First-principles data

Calculations on Y2Sc2AlN5 (R3m) (+1% uniaxial strain along [1-100]) with GGA-PBEsol yield a lowest optical phonon at the zone centre (negative if imaginary) of 102.3 cm⁻¹.